Formula & System & Method & Remark & Result \\
\hline
reaction Al(N(CH3)2)(iPr-amd)* → Al(iPr-amd)* + N(CH3)2* on Al/Co-terminated CoAl(110) & iPr-amd: N,N'-diisopropylacetamidinate & harmonic transition-state theory on rev-vdW-DF2 & this method missed its lab check on barriers & log10 k_f(200 °C) in s⁻¹ 5.9; log10 k_f(300 °C) in s⁻¹ 7.1; log10 k_f(400 °C) in s⁻¹ 7.9; log10 of the reverse rate coefficient in s⁻¹ per surface site at 300 °C, for unit coverages of the reacting species 6.7 \\
CH3C(N)NH2(a) → CH3C(N)NH(a) + H(a) on the Co(0001) facet & - & harmonic transition-state theory on optB88-vdW//rev-vdW-DF2 & the same calculation in rev-vdW-DF2 missed its lab check on barriers & log10 k_f(200 °C) in s⁻¹ 2.8; log10 k_f(300 °C) in s⁻¹ 4.4; log10 k_f(400 °C) in s⁻¹ 5.6; log10 of the reverse rate coefficient in s⁻¹ per surface site at 300 °C, for unit coverages of the reacting species 4.2 \\
the reaction Al(CH3CH(CH2)CH3)2(Cp)* → Al(CH3CH(CH2)CH3)(Cp)* + CH3CH(CH2)CH3* on Al-terminated RuAl(100) & - & harmonic transition-state theory on rev-vdW-DF2 & this method missed its lab check on barriers & log10 k_f(200 °C) in s⁻¹ 5.0; log10 k_f(300 °C) in s⁻¹ 6.4; log10 k_f(400 °C) in s⁻¹ 7.3; log10 of the reverse rate coefficient in s⁻¹ per surface site at 300 °C, for unit coverages of the reacting species 5.4; log10 of the reactive sticking probability at 300 °C 0.0 \\
*MoF3 → *MoF2 + *F on Mo3Si(110) (Si-terminated) & - & harmonic transition-state theory on RPBE//rev-vdW-DF2 & further bonds break past the saddle & log10 k_f(200 °C) in s⁻¹ 13.0; log10 k_f(300 °C) in s⁻¹ 13.1; log10 k_f(400 °C) in s⁻¹ 13.1; log10 of the reverse rate coefficient in s⁻¹ per surface site at 300 °C, for unit coverages of the reacting species 9.6 \\
detachment of CH3CH(CH3)NC(CH3)NC(CH3)CH3 from the Cu adatom of Cu(CH3CH(CH3)NC(CH3)NC(CH3)CH3)* on Cu(111), with CH3CH(CH3)NC(CH3)NC(CH3)CH3 remaining on the surface & - & harmonic transition-state theory on RPBE//rev-vdW-DF2 & - & log10 k_f(200 °C) in s⁻¹ -13.5; log10 k_f(300 °C) in s⁻¹ -9.4; log10 k_f(400 °C) in s⁻¹ -6.4; log10 of the reverse rate coefficient in s⁻¹ per surface site at 300 °C, for unit coverages of the reacting species 8.5 \\
reaction Ru(dmpd)* + O* → Ru(CH3C(CH)CHC(CH2)CH3)* + OH* on Ru(0001) & dmpd: 2,4-dimethylpentadienyl & harmonic transition-state theory on optB88-vdW//rev-vdW-DF2 & the same calculation in rev-vdW-DF2 missed its lab check on barriers & log10 k_fwd (s⁻¹ per site, unit coverages) at 200 °C -5.2; log10 k_fwd (s⁻¹ per site, unit coverages) at 300 °C -1.8; log10 k_fwd (s⁻¹ per site, unit coverages) at 400 °C 0.5; log10 of the reverse rate coefficient in s⁻¹ per surface site at 300 °C, for unit coverages of the reacting species 0.9 \\
*Al(CH3)2BrCl → *Al(CH3)2Br + *Cl on Al3Ti(110) (Al-terminated) & - & harmonic transition-state theory on optB88-vdW//rev-vdW-DF2 & the same calculation in rev-vdW-DF2 missed its lab check on barriers; the path may rise further; only an estimate, as no saddle converged; further bonds break past the saddle & log10 k_f(200 °C) in s⁻¹ 6.3; log10 k_f(300 °C) in s⁻¹ 7.4; log10 k_f(400 °C) in s⁻¹ 8.2 \\
the reaction Co(CO)3* → Co(CO)2* + CO* on Si-terminated CoSi2(111) precovered with 16.1 Si per nm² & 1.12 nm² cell & harmonic transition-state theory on optB88-vdW//rev-vdW-DF2 & the same calculation in rev-vdW-DF2 missed its lab check on clean surfaces' barriers & log10 k_f(200 °C) in s⁻¹ 9.9; log10 k_f(300 °C) in s⁻¹ 10.4; log10 k_f(400 °C) in s⁻¹ 10.8; log10 of the reverse rate coefficient in s⁻¹ per surface site at 300 °C, for unit coverages of the reacting species 9.5 \\
scission of surface-bound Rh(CH2CHCH2)(CO)2 into surface-bound Rh(CO)2 and CH2CHCH2 on Rh(111) & - & harmonic transition-state theory on rev-vdW-DF2 & this method missed its lab check on barriers; DFT didn't follow the whole path & log10 k_f(200 °C) in s⁻¹ 7.6; log10 k_f(300 °C) in s⁻¹ 8.4; log10 k_f(400 °C) in s⁻¹ 9.0; log10 of the reverse rate coefficient in s⁻¹ per surface site at 300 °C, for unit coverages of the reacting species 6.9; log10 of the reactive sticking probability at 300 °C 0.0 \\
the reaction MoH(Cp)* → Mo(Cp)* + H* on Mo(321) & - & harmonic transition-state theory on r²SCAN+rVV10//rev-vdW-DF2 & the same calculation in rev-vdW-DF2 missed its lab check on barriers & log10 k_f(200 °C) in s⁻¹ 11.9; log10 k_f(300 °C) in s⁻¹ 12.2; log10 k_f(400 °C) in s⁻¹ 12.4; log10 of the reverse rate coefficient in s⁻¹ per surface site at 300 °C, for unit coverages of the reacting species 11.3 \\
reaction TaCp(CO)4* → TaCp(CO)3* + CO* on Al-terminated Al3Ta(110) & - & harmonic transition-state theory on RPBE//rev-vdW-DF2 & the reactant is unbound in this method, so this means little & log10 k_f(200 °C) in s⁻¹ 9.1; log10 k_f(300 °C) in s⁻¹ 9.5; log10 k_f(400 °C) in s⁻¹ 9.8 \\
*SiH2I → *SiH2 + *I on TaSi2(10-12) (Si-terminated) & - & harmonic transition-state theory on r²SCAN+rVV10//rev-vdW-DF2 & the same calculation in rev-vdW-DF2 missed its lab check on barriers & log10 k_f(200 °C) in s⁻¹ 9.9; log10 k_f(300 °C) in s⁻¹ 10.4; log10 k_f(400 °C) in s⁻¹ 10.7 \\
the reaction cyclo[CCCH2CH2CH(O)CCHCH2]* → CCHCH2CCCH2CH2CHO* on Ir(211) & - & harmonic transition-state theory on r²SCAN+rVV10//rev-vdW-DF2 & the same calculation in rev-vdW-DF2 missed its lab check on barriers & log10 k_f(200 °C) in s⁻¹ 5.0; log10 k_f(300 °C) in s⁻¹ 6.6; log10 k_f(400 °C) in s⁻¹ 7.7; log₁₀ of the backward rate constant k_b (s⁻¹) at 300 °C -0.6 \\
the reaction RhF* → Rh* + F* on Al/Rh-terminated RhAl(110) & - & harmonic transition-state theory on RPBE//rev-vdW-DF2 & - & log10 k_f(200 °C) in s⁻¹ 7.3; log10 k_f(300 °C) in s⁻¹ 8.2; log10 k_f(400 °C) in s⁻¹ 8.9; log10 of the reverse rate coefficient in s⁻¹ per surface site at 300 °C, for unit coverages of the reacting species 3.4 \\
reaction Ni(Cp)* + O* → Ni(cyclo[CCHCHCHCH])* + OH* on Ni(111) & - & harmonic transition-state theory on optB88-vdW//rev-vdW-DF2 & the same calculation in rev-vdW-DF2 missed its lab check on barriers & log10 k_fwd (s⁻¹ per site, unit coverages) at 200 °C -2.1; log10 k_fwd (s⁻¹ per site, unit coverages) at 300 °C 0.4; log10 k_fwd (s⁻¹ per site, unit coverages) at 400 °C 2.2; log10 of the reverse rate coefficient in s⁻¹ per surface site at 300 °C, for unit coverages of the reacting species 3.6 \\
reaction HCl* → Cl* + H* on Si-terminated TiSi(210) (axes b < c < a) & - & harmonic transition-state theory on optB88-vdW//rev-vdW-DF2 & the same calculation in rev-vdW-DF2 missed its lab check on barriers; the saddle is mainly another motion than the bond's breaking & log10 k_f(200 °C) in s⁻¹ 12.8; log10 k_f(300 °C) in s⁻¹ 12.8; log10 k_f(400 °C) in s⁻¹ 12.8; log10 of the reverse rate coefficient in s⁻¹ per surface site at 300 °C, for unit coverages of the reacting species 2.2; log10 of the reactive sticking probability at 300 °C 0.0 \\
decomposition of adsorbed Mo(NH)(CO)3 to adsorbed Mo(CO)3 and NH over the Mo/N-terminated (001) surface of β-Mo2N & - & harmonic transition-state theory on optB88-vdW//rev-vdW-DF2 & the same calculation in rev-vdW-DF2 missed its lab check on barriers & log10 k_f(200 °C) in s⁻¹ 6.7; log10 k_f(300 °C) in s⁻¹ 7.8; log10 k_f(400 °C) in s⁻¹ 8.7; log10 of the reverse rate coefficient in s⁻¹ per surface site at 300 °C, for unit coverages of the reacting species 9.4 \\
CHOH* → HCO* + H* on Al/Sc-terminated Al3Sc(111) & - & harmonic transition-state theory on RPBE//rev-vdW-DF2 & - & log10 k_f(200 °C) in s⁻¹ 7.1; log10 k_f(300 °C) in s⁻¹ 8.1; log10 k_f(400 °C) in s⁻¹ 8.9; log10 of the reverse rate coefficient in s⁻¹ per surface site at 300 °C, for unit coverages of the reacting species 3.1 \\
the reaction Ni(iPr-dad)* → Ni* + iPr-dad* on Al/Ni-terminated NiAl(110) & iPr-dad: 1,4-diisopropyl-1,4-diazabutadiene & harmonic transition-state theory on RPBE//rev-vdW-DF2 & only an estimate, as no saddle converged & log10 k_f(200 °C) in s⁻¹ -2.1; log10 k_f(300 °C) in s⁻¹ 0.3; log10 k_f(400 °C) in s⁻¹ 1.9; log10 of the reverse rate coefficient in s⁻¹ per surface site at 300 °C, for unit coverages of the reacting species 9.4 \\
the reaction CH3CH2CH2* → CH3CHCH2* + H* on Ru/Si-terminated CsCl-type RuSi(110) & - & harmonic transition-state theory on optB88-vdW//rev-vdW-DF2 & the same calculation in rev-vdW-DF2 missed its lab check on barriers & log10 k_f(200 °C) in s⁻¹ 5.4; log10 k_f(300 °C) in s⁻¹ 6.8; log10 k_f(400 °C) in s⁻¹ 7.8; log10 of the reverse rate coefficient in s⁻¹ per surface site at 300 °C, for unit coverages of the reacting species 5.6 \\
loss of one Br atom from adsorbed SiH2Br to the surface, forming SiH2* and Br*, on Si-terminated WSi2(112) in the tetragonal phase & - & harmonic transition-state theory on r²SCAN+rVV10//rev-vdW-DF2 & the same calculation in rev-vdW-DF2 missed its lab check on barriers & log10 k_f(200 °C) in s⁻¹ 7.5; log10 k_f(300 °C) in s⁻¹ 8.3; log10 k_f(400 °C) in s⁻¹ 8.9; log10 of the reverse rate coefficient in s⁻¹ per surface site at 300 °C, for unit coverages of the reacting species 2.6 \\
cyclo[CCCHCHCH]* → CHCHCCCH* on the Co/Si-terminated (100) surface of CoSi & - & harmonic transition-state theory on r²SCAN+rVV10//rev-vdW-DF2 & the same calculation in rev-vdW-DF2 missed its lab check on barriers; the saddle has no imaginary mode on a rigid slab; the slab's lower magnetic state isn't used & log10 k_f(200 °C) in s⁻¹ 0.1; log10 k_f(300 °C) in s⁻¹ 2.4; log10 k_f(400 °C) in s⁻¹ 4.0; log₁₀ of the backward rate constant k_b (s⁻¹) at 300 °C 1.8 \\
the reaction CCC* → C2* + C* on Al-terminated γ-TiAl(110) & - & harmonic transition-state theory on optB88-vdW//rev-vdW-DF2 & the same calculation in rev-vdW-DF2 missed its lab check on barriers; the surface itself rearranges; a much lower path may exist & log10 k_f(200 °C) in s⁻¹ -2.0; log10 k_f(300 °C) in s⁻¹ 0.7; log10 k_f(400 °C) in s⁻¹ 2.6; log10 of the reverse rate coefficient in s⁻¹ per surface site at 300 °C, for unit coverages of the reacting species 2.8 \\
surface decomposition of SiH2Br* to SiHBr* + H* on the Si termination of TiSi2(111) in the C54 phase & - & harmonic transition-state theory on r²SCAN+rVV10//rev-vdW-DF2 & the same calculation in rev-vdW-DF2 missed its lab check on barriers & log10 k_f(200 °C) in s⁻¹ 10.4; log10 k_f(300 °C) in s⁻¹ 10.8; log10 k_f(400 °C) in s⁻¹ 11.1; log10 of the reverse rate coefficient in s⁻¹ per surface site at 300 °C, for unit coverages of the reacting species 8.3 \\